Simulation summary

SOGGA predicts that a sheet of Mn2SSe2 (bilayer, parallel stacking, Se over S) has an electron work function of 5.28 eV.
r2SCAN+D3(BJ) predicts that a sheet of PbZnSeTe (double layer, interlayer rotation 180°, Se at the Te top site) (remark: doubtful) has an E_vac − E_CBM of 4.24 eV.
BEEF-vdW gives Mg2Pt2AlGa (P-3m1) (SL with (m, n) = (2, 2)) a density of states N(E) averaged over approximately EF ± 0.4 eV of 0.322 states/eV per atom.
HSE gives CoNi3Se2S2 (P-42m) (SL with (m, n) = (2, 2)) (remark: doubtful) a magnetic moment per atom of 0.13 μB per atom.